Simulation summary

| Compound | Case | Functional | Remark | Result |
|---|---|---|---|---|
| clean NiSi(010) (Pnma setting, b the shortest axis) | Hf atom (bonded to 4 Cl, and to 2 Ni and Si of the surface) of intact adsorbed HfCl4, coverage 0.89 per nm² | RPBE ΔSCF on r²SCAN+rVV10 geometries | its lab check passed, but had no case like this; the thin slab distorts; the surface is metastable, as it has a lower form; its calibration, in a metal, may not carry over; less sure for a transition metal in a compound | binding energy of the Hf 4f7/2 photoemission line (zero at the Fermi level, calibrated using one measured line) 16.12 eV |
| wurtzite-structure AlN containing 8.33 at.% magnesium and 8.33 at.% titanium relative to total cations | (0001) film at +3% biaxial strain, one quasi-random Al40Mg4Ti4N48 cell | r²SCAN | the same calculation in r2SCAN+rVV10 missed its lab check | kt² 22.1 % |
| α-quartz SiO2(0001) with a silanol number of 9.7 OH/nm² (all geminal) | etch step (*O)2SiF2 + HCl(g) + H2O(g) → (*O)SiClF2 + *OH + H2O(g) (HCl breaking the Si-O back bond, with H2O as the proton's relay), 1.44 nm² cell | HSE06-D3(BJ)//r²SCAN+rVV10 | r2SCAN+rVV10 missed its lab check on barriers; a higher saddle may lie on the way; the saddle covers only a later part of the step; the saddle covers only part of the step | energy barrier for the back reaction from the adsorbed product complex 0.52 eV |
| the reaction CH3CHC(O)CHCHC* + O* → CH2CHC(O)CHCHC* + OH* on Rh(211) | - | rev-vdW-DF2 | - | C–H distance in the transition state, breaking bond 1.39 Å; H–O distance in the transition state, forming bond 1.43 Å; ν‡ (magnitude of the imaginary frequency, fixed slab) 1397 cm-1; net QTAIM charge on the adsorbate in the transition state -1.30 e; ZPVE correction to the forward barrier height -0.13 eV |